DFT results

HSE06 predicts that Ca on Si's site in 4H-SiC (P63mc) (in its lowest form at each charge) (remark: not checked against measurements) has a (-1/-2) charge transition level above the VBM at -1.5% hydrostatic volume change of 1.601 eV, a (-1/-2) charge transition level above the VBM at +1.5% hydrostatic volume change of 1.556 eV, an ε(-1/-2) − E_VBM at -2% biaxial (001) strain of 1.568 eV, an ε(-1/-2) − E_VBM at +2% biaxial (001) strain of 1.408 eV, a defect level E(-1/-2) − Ev in the most stable orientation, uniaxially stressed along [100] to -1% strain of 1.528 eV and a defect level E(-1/-2) − Ev in the most stable orientation, uniaxially stressed along [100] to +1% strain of 1.530 eV.